DFT results

Task: estimate the HISS result for the (110) TaCoNiAl surface in #216 (6.3 Å film) (remark: doubtful: it includes the strain energy of another functional's geometry).
Answer: surface energy γ 2.15 J/m^2